Calculated properties

- amorphous InGaZnO4 generated with a cooling rate of 3 K/ps, Ga atom (bonded to 5 O; 3.89 Å from the defect) at an O vacancy (charge +2; the missing O was bonded to 1 In, 1 Ga and 2 Zn; nearest metals Ga at 1.9 Å, In at 2.1 Å, Zn at 2.5 Å, Zn at 2.5 Å and In at 3.7 Å): r2SCAN (remark: such values missed their lab check; a learned potential made the glass) C_Q(⁷¹Ga) 21.3 MHz, quadrupolar asymmetry 0.58